Simulation summary

Calculations on SnSb (Pmna) with PBEsol yield a formation energy of 0.03 eV/atom. Calculations on SnGeTe₂ (P4/mmm, No. 123) with MACE-MPA-0 (machine-learned potential) yield a formation energy of -0.18 eV/atom. Calculations on GaInP₂ (P3m1, No. 156) with PBEsol yield a formation energy of -0.27 eV/atom. Calculations on AgAlTe2 (I-42d) with PBEsol+D3(BJ) (remark: doubtful: it includes the strain energy of another functional's geometry) yield a formation energy of -0.15 eV/atom. Calculations on MoW₃Si₈ (P2/m, No. 10) with LDA yield a formation energy of -0.46 eV/atom. With LDA, we obtain for FeSc₃Y₃Sb₂ (Amm2, No. 38) a formation energy of -0.65 eV/atom. With PBE, we obtain for cesium germanium trichloride (P2₁/m, No. 11) (remark: doubtful: it includes the strain energy of another functional's geometry) a formation energy of -1.37 eV/atom. With SCAN, we obtain for a nanosheet of GeBiSbTe₄ (remark: doubtful: it includes the strain energy of another functional's geometry) a formation energy of -0.07 eV/atom. Calculations on SnBaS₂ (P2₁/c, No. 14) with r2SCAN yield a formation energy of -1.51 eV/atom. Calculations on RuW (R3̄m, No. 166) with PBE (remark: doubtful: it includes the strain energy of another functional's geometry) yield a formation energy of 0.17 eV/atom. With LDA, we obtain for a sheet of Ga4Te2SeS (Cm) (1 layer) (remark: doubtful: it includes the strain energy of another functional's geometry) a formation energy of -0.42 eV/atom. With MACE-MPA-0 (machine-learned potential), we obtain for TaBiSe₄ (P2/m, No. 10) (remark: doubtful: it includes the strain energy of another functional's geometry) a formation energy of -0.50 eV/atom. Calculations on Li₈PNH₂ (I4̄, No. 82) with PET-MAD-S 1.6 (machine-learned potential) yield a formation energy of -0.49 eV/atom. Calculations on Al₂InSc₂N₅ (R3m, No. 160) with PBE yield a formation energy of -1.09 eV/atom. Calculations on NbAu₃Se₄ (P4̄3m, No. 215) with PET-OMAD-S (machine-learned potential) yield a formation energy of -0.29 eV/atom. Calculations on TaSiC₂ (P3m1, No. 156) with PBEsol yield a formation energy of 0.05 eV/atom. Calculations on ScNbGa2Sb2 (Amm2) with MACE-MPA-0 (machine-learned potential) yield a formation energy of -0.32 eV/atom. With PBE, we obtain for MoTaN₂ (P3̄m1, No. 164) a formation energy of -0.67 eV/atom. Calculations on Bi₃SbS₂Te₃Se (Cm, No. 8) with r2SCAN+rVV10 yield a formation energy of -0.31 eV/atom. With r2SCAN, we obtain for Al₂PAs (R3m, No. 160) (remark: doubtful: it includes the strain energy of another functional's geometry) a formation energy of -0.68 eV/atom. With r2SCAN+D3(BJ), we obtain for a nanosheet of PtSSe (P2₁/m, No. 11) (layer count 1) a formation energy of -0.37 eV/atom. Calculations on Ag₅Li₂ (C2/m, No. 12) with PET-OMAD-S (machine-learned potential) yield a formation energy of -0.09 eV/atom. Calculations on Pd₂SiGe (Pmc2₁, No. 26) with PBEsol yield a formation energy of -0.55 eV/atom. Calculations on MgZnCd2O4 (Amm2) with MACE-MPA-0 (machine-learned potential) yield a formation energy of -1.62 eV/atom.